| formula | symmetry | system | functional | result |
|---|---|---|---|---|
| ordered WSSe0.75Te0.25 | Pm, no. 6 | - | rev-vdW-DF2 | volume 20 Å³/atom |
| SnSe2 (tin diselenide) | - | ultrathin sheet, bilayer, parallel stacking, Se above subsurface Se | HSE06@PBE | ionization potential 6.4 eV |